First-principles data

Crystal & Space group & System & Method & Remark & Surface formation energy [J m⁻²] \\
\hline
orthorhombic TiSnS4 & Imma & (110)-oriented surface, film 7.5 angstroms in thickness & DFT-r2SCAN & - & 0.37 \\
tetragonal Ca2RhN2 & I4/mmm & (001)-oriented surface, film 6.1 angstroms in thickness & optB88-vdW & - & 1.05 \\
ZrTi2VN4 & R-3m & (11-20) surface, 7.5 Å film & DFT-PBEsol & - & 2.70 \\
trigonal Pd2CuIn & P3m1 & (11-20)-oriented surface, film 7.3 angstroms in thickness & DFT-HSE06 & doubtful: it includes the strain energy of another functional's geometry & 0.79 \\
orthorhombic FeCo5 & Cmmm & (010)-oriented surface, film 21.0 angstroms in thickness & DFT-PBEsol & - & 3.03 \\
tetragonal Li3NbO4 (lithium orthoniobate) & I4/mmm & (100)-oriented surface, film 8.2 angstroms in thickness & optB88-vdW & doubtful: it includes the strain energy of another functional's geometry & 0.62 \\
hexagonal ScAu5 & P-62m & (10-10)-oriented surface, film 13.0 angstroms in thickness & SG4 & doubtful: it includes the strain energy of another functional's geometry & 1.25 \\
cubic TaMn2Si & Fm-3m & (110)-oriented surface, film 6.2 angstroms in thickness & DFT-HSE06 & doubtful: it includes the strain energy of another functional's geometry & 1.41 \\
tetragonal Hf4MoPd & P4/mmm & (110)-oriented surface, film 4.7 angstroms in thickness & optB88-vdW & doubtful: it includes the strain energy of another functional's geometry & 1.91 \\
orthorhombic In4GaN5 & Imm2 & (100)-oriented surface, film 5.2 angstroms in thickness & HSEsol & doubtful: it includes the strain energy of another functional's geometry & 1.66 \\
orthorhombic SrFe2ZrO6 & Pmn2_1 & (010)-oriented surface, film 11.0 angstroms in thickness & DFT-PBEsol & not the ground state & 0.85 \\
orthorhombic Mg3SSe2 & Immm & (100)-oriented surface, film 5.7 angstroms in thickness & DFT-r2SCAN & - & 1.02 \\